DFT results

Carbon-site hydrogen in 4H-carborundum (2a site, CN = 4 (Si), d_avg = 1.89 Å) was studied in DFT-HSE06, where its distance from the H atom to its nearest neighbour, Si (charge -1) equals 1.61 Å and its displacement of the H atom from the lattice site (charge -1) equals 0.87 Å.